DFT results

1. zinc arsenide ZnAs2 (P2_1/c), Mn substitutional on Zn (Mn_Zn) (site 1 of 2), 1 in every 8 substituted: PBEsol energy of substitution 1.09 eV
2. potassium tantalum bismuth oxide K4Ta3BiO12 (Im-3m), neutral Ne at an interstitial site (Ne_i), 40-atom simulation cell, with respect to the elemental phases: HSE06 (remark: doubtful: it includes the strain energy of another functional's geometry) E_f 3.33 eV
3. W5MoNi2 intermetallic (P-4m2): HSE06 theoretical energy gap 0.00 eV
4. scandium platinum germanide ScPtGe (Pnma), (001)-oriented surface, 11.1 Å thick film: HSE06 workfunction 3.45 eV
5. tin mercury sulfide SnHg3S4 (I-42m), (100)-oriented surface, 9.0 Å thick film: optB88-vdW (remark: doubtful: it includes the strain energy of another functional's geometry) γ_surf 0.75 J/m2
6. TaNbCrRu intermetallic, slab cut parallel to the (110) plane, with a thickness of about 11 Å: PBEsol a-axis length 4.372 angstrom, unit-cell edge length b 6.225 angstrom, average distance from each atom to its closest neighbor 2.593 angstrom, thickness between the outermost atoms 8.804 angstrom
7. lithium strontium phosphide LiSrP (P-6m2), La substitutional on Sr (La_Sr), 1 in every 8 substituted: r2SCAN+rVV10 total magnetic moment per cell 1 Bohr magnetons, max. atomic spin moment ms 0.135 Bohr magnetons
8. Y6RhIn2 intermetallic (P-62m), neutral Y on the In site (Y_In), 27-atom simulation cell, with respect to the elemental phases: HSE06 (remark: doubtful: it includes the strain energy of another functional's geometry) E_f 1.73 eV
9. Au4Ag2CdSn2 intermetallic (Cm): r²SCAN electronic density of states near the Fermi level (within about 0.4 eV) 0.304 states/eV per atom
10. silver gold antimonide AgAu3Sb (C2/c): PBEsol electronic density of states near the Fermi level (within about 0.4 eV) 0.337 states/eV per atom
11. hafnium silicide Hf2Si (I4/mcm), Pb substitutional on Si (Pb_Si), 1 in every 8 substituted: HSEsol electronic density of states near the Fermi level (within about 0.4 eV) 0.300 states/eV per atom
12. HfPt3Pd4 intermetallic (Immm): SevenNet-l3i5 (machine-learned potential) GH 63.07 GPa, E_VRH 171.7 GPa, isotropic Poisson ratio (VRH) 0.361, polycrystalline longitudinal sound velocity 4.335 km s⁻¹, polycrystalline shear wave velocity 2.019 km s⁻¹, θD from the mean sound velocity 268.9 K
13. LaCu4Al8 intermetallic (Immm), neutral vacancy on the Cu sublattice (V_Cu), 26-atom simulation cell, with respect to the elemental phases: r²SCAN E_f 1.08 eV
14. Ca3PClIBr (Pmmm): WC volume per atom 28.8 Å3/atom
15. gold indium bismuth antimonide Au3In3BiSb2 (P3m1), Ga substitutional on Au (Ga_Au) (next to 4 In and 4 Sb), 1 in every 12 substituted: r²SCAN a-axis length 4.598 angstrom, cell parameter along the c axis 12.80 angstrom, mean distance between the dopant and its 8 nearest neighbours 2.996 angstrom, relative change in volume per atom 1.750 %
16. pseudobrookite-type MgTi2O5, Se substitutional on Mg (Se_Mg), 1 in every 6 substituted: HSE06 theoretical widest DOS gap near the Fermi level EF 2.183 eV, theoretical energy separation between the highest filled and lowest empty states 2.137 eV; vs experiment: undoped MgTi2O5 (Cmcm): band gap 3.6 eV (298 K)
17. Ag3NO3Se (R3c), Bi substitutional on Se (Bi_Se), 1 in every 4 substituted: PBEsol energy of substitution 1.10 eV
18. BaIn4Sb2 (C2/m), (010) surface, 7.6 Å film: PBEsol electronic density of states near the Fermi level (within about 0.2 eV) 0.401 states/eV per atom
19. Cu2ZrSSeTe (C2/m), (001) surface, 7.0 Å film: r²SCAN γ_surf 0.39 J/m2
20. Zn5S2SeTe2 (I-4m2): r2SCAN+rVV10 mh* (harmonic average over directions) 0.319 m0
21. silver aluminum telluride AgAlTe2 (P2_1/c): PET-OMat-S (machine-learned potential) bulk modulus B 33 GPa
22. CrAl2 intermetallic (Cmcm), neutral vacancy on the Cr sublattice (V_Cr), 48-atom supercell: r2SCAN+rVV10 electronic density of states near the Fermi level (within about 0.4 eV) 0.336 states/eV per atom, electron spin polarization in an energy window around EF -2.60 %, total magnetic moment per cell 2.791 Bohr magnetons, max. atomic spin moment ms 2.501 Bohr magnetons
23. TiCuSn4 intermetallic (P4/mcc), W substitutional on Ti (W_Ti), 1 in every 4 substituted: r²SCAN energy of substitution 1.03 eV
24. zirconium gallium nitride Zr2GaN (R3m), (11-20)-oriented surface, 8.1 Å thick film: PBEsol theoretical energy gap 0.00 eV